formula & symmetry & case & theory & remark & energy relative to the Imm2 order [meV/atom] \\
\hline
Ag3Pd5 & C2/m & C2/m order with 54% unlike pairs & rev-vdW-DF2 & doubtful: it includes the strain energy of another functional's geometry & -0.336 \\
SrMg2Ti2O7 & P1 & Cm order with 67% unlike pairs & DFT-PBEsol & doubtful: it relaxed to a cell whose proportions differ from the given one's by over 8% & 119.3 \\
Pb$_2$CdS$_2$Se & Immm & - & DFT-PBEsol & - & 4.274 \\
Y2Sc2InN5 & Immm & - & AM05 & - & 5.463 \\
Na$_3$BrI$_2$ & Cc & - & DFT-PBEsol & - & -0.589 \\
Hg$_3$S$_2$Te & Cc & Cc configuration & Stillinger-Weber (force field) & - & 0.680 \\
Ti$_4$Ag$_3$Au$_5$ & I4mm & ordering with I4mm symmetry, 60% of pairs unlike & vdW-DF3-opt2 & doubtful: it includes the strain energy of another functional's geometry & 1.549 \\
YSc$_2$In$_2$N$_5$ & Immm & - & DFT-r2SCAN & - & 10.52 \\
Cd3S2Te & Cm & P1 order & DFT-HSE06 & - & 11.38 \\
Ti$_3$Pt$_2$NiSi$_3$ & Cm & - & DFT-r2SCAN & - & 1.998 \\
RbKMg$_2$BiSb & Pmm2 & - & rMS-RPBEl & doubtful: it includes the strain energy of another functional's geometry & -0.534 \\
Ba5Sr3Ca2Zn2 & I4mm & I4mm order with 47% unlike pairs & DFT-HSE06 & doubtful: it includes the strain energy of another functional's geometry & -8.207 \\
CsBH2F2 & P-4m2 & Pmm2 order with 0% unlike pairs & optB88-vdW & doubtful: it includes the strain energy of another functional's geometry & -52.39 \\
ordered WS$_{0.5}$Se$_{1.5}$ & C2/m & - & GFN1-xTB (tight binding) & - & 5.972 \\
Cd$_2$SnZn$_2$Te$_5$ & P1 & ordering with Cm symmetry, 37% of pairs unlike & DFT-PBEsol & doubtful: the cells may differ in a second way, such as a distortion that only some of them made, so their differences needn't come from the stated change & -11.66 \\
CsTlTcFCl$_5$ & P4$_2$mc & - & SCAN+rVV10 & doubtful: it includes the strain energy of another functional's geometry & -3.862 \\
SnSc$_2$Se$_2$Te$_2$ & P1 & - & DFT-PBEsol & - & 6.604 \\
LaYAl$_2$O$_6$ & Pmma & ordering with Pmma symmetry, 67% of pairs unlike & DFT-HSE06 & doubtful: it includes the strain energy of another functional's geometry & 4.283 \\